First-principles data

1. TiLi₂GeO₅ [P4/nmm, no. 129]: r2SCAN energy above hull 1 meV/atom, cohesive energy 5.41 eV/atom, density 3.68 g/cm³
2. NbTiCa₂O₆ [P2₁/m, no. 11]: r2SCAN+U energy above hull 12 meV/atom, density 4.43 g/cm³
3. LiClO₄·3H₂O [P6₃mc, no. 186]: r2SCAN+rVV10 energy above hull 9 meV/atom, cohesive energy 3.40 eV/atom, density 2.05 g/cm³ [experiment: density 1.89 g/cm³]
4. TiCoF₆ [R3̄, no. 148]: r2SCAN+U energy above hull 0.0 meV/atom, density 3.50 g/cm³